Task: estimate the PBEsol result for tellurium diffusing through bulk rhodium (remark: the same calculation in r2SCAN missed its lab check).
Answer: activation energy for diffusion (including any defect formation energy) 3.51 eV

Q: What does RPBE give for N in fcc Ir: grain-boundary diffusion, Σ9 (221)[1-10] symmetric tilt (remark: the same calculation in r2SCAN missed its lab check)?
A: The [1-10] diffusion activation energy, migration plus any defect formation is 0.61 eV, the [11-4] diffusion activation energy, migration plus any defect formation is 1.68 eV, the activation energy in the easiest direction minus the bulk value is -1.40 eV and the segregation-corrected activation energy difference, Qgb + E_seg − Q_bulk (easiest direction) is -2.47 eV.